Calculated properties

We ran r2SCAN on a neutral As vacancy (site 2 of 2) in Al₅As₃Se₃ in Pm (33-atom supercell) and found that its average outward movement of the atoms coordinating the defect site is -0.086 Å and its largest host-atom relaxation distance is 0.801 Å. We ran AM05 on the (010) surface of CoNiGe2 in Pmn21 (5.3 Å film) and found that its work function φ is 4.44 eV.